hybrid DFT (HSE06) predicts that monoclinic calcium vanadium oxide (Ca₃V₄O₁₃) (space group C2/c) has a calculated electronic band gap of 4.5 eV.